We ran HSE06 on interstitial O near the interface of amorphous HfO2 on amorphous Al2O3 (4.9 Å into the amorphous Al2O3 from interface 1, bonded to 2 Al + 1 O at charge 0, bonded to 3 Al at charge -2) (remark: one site in one model; the defect moves or rebonds away from this site; not converged with the cell's size; its depth differs with its charge; this method missed its lab check) and found that its thermodynamic transition level ε(0/-2) relative to the valence band maximum of amorphous HfO2 is 2.13 eV, its thermodynamic transition level (0/-2), energy below the conduction band minimum of amorphous HfO2 is 3.43 eV, its thermodynamic transition level ε(0/-2) relative to the valence band maximum of amorphous Al2O3 is 2.09 eV and its thermodynamic transition level (0/-2), energy below the conduction band minimum of amorphous Al2O3 is 3.35 eV. When an O vacancy with 2 Al substituting for 2 neighboring Hf near the a-HfO2/a-SiO2 interface (a-HfO2 side of interface 1, d = 1.2 Å) is calculated with HISS (remark: one site in one model; one charge is only metastable; the glass itself may hold the carrier; includes a wider rearrangement of the stack; the same calculation in HSE06 missed its lab check), the thermodynamic transition level ε(+1/0) relative to the valence band maximum of amorphous HfO2 is -0.33 eV.